Computed values

Compound & Space group & Functional & Compression modulus [GPa] \\
\hline
Sr2CuSi3 & Fmmm, orthorhombic & r²SCAN & 67 \\
InAsSe & Pnma, orthorhombic & r²SCAN+rVV10 & 28 \\
InCr3Tc2Se8 & R-3m, rhombohedral & r²SCAN & 78 \\
Nb2NiSi2 & C2/m, monoclinic & r²SCAN & 214 \\